DFT results

Al6 Ta1 Ti1 (space group P-6m2, #187); DFT (PBEsol); lattice constant a 5.567 Å; c-axis length 4.675 Å
WMoN2 (space group Imm2), (100) surface, 5.7 Å film; optB88-vdW (remark: doubtful); near-Fermi-level density of states (DOS, window half-width ≈ 0.2 eV) 0.388 states/eV per atom
rock-salt MgS (space group Fm-3m); B3LYP; calculated E_gap 4.16 eV
Al2 As1 P1 (11-20) surface (space group R3m, #160), 7.9 Å thick film; DFT (PBE); ionization energy 5.55 eV